Simulation summary

| compound | space group | case | theory | remark | result |
|---|---|---|---|---|---|
| Sn5Te6 | C2/m, #12 | (110) surface, thickness t = 12.4 Å | r²SCAN | - | WF 4.7 eV |
| Nb5W4Mo | P4/mmm | (101) surface, 12.6 Å film | HSE | - | theoretical energy band gap 0.0 eV |
| cadmium metagermanate perovskite | Pnma, #62 | point defect Si_Ge, 1 out of 8 | r²SCAN | - | lattice parameter a 5.252 Å; lattice parameter b 7.411 Å; lattice parameter c 5.205 Å; ⟨dNN⟩ (dopant site, 6-fold coordination) 1.834 Å; volume change per atom -1.337 % |
| spinel manganese ferrite | Fd-3m, #227 | point defect Ru_Fe, 1 out of 8 | HSE | doubtful | net spin magnetisation per cell 50 μ_B; highest spin moment of any atom 4.555 μ_B |
| IrGe4 | P3121, #152 | point defect Cd_Ge (site 2 of 3), 1 out of 24 | AM05 | - | density of electronic states g(E) within roughly 0.4 eV on either side of the Fermi level 0.287 states/eV per atom |
| Cs2BaI4 | C2/m, #12 | (010) surface, thickness t = 5.1 Å | SG4 | - | E_vac − E_CBM 1.8 eV |
| 2H-niobium diselenide | - | point defect W_Nb, 1 out of 8 | GGA-PBEsol | doubtful: it includes the strain energy of another functional's geometry | substitution energy E_sub 1.0 eV |
| Nb2Sn3 | Cmce | (010) surface, 10.1 Å film | r²SCAN | - | density of electronic states g(E) within roughly 0.2 eV on either side of the Fermi level 0.540 states/eV per atom |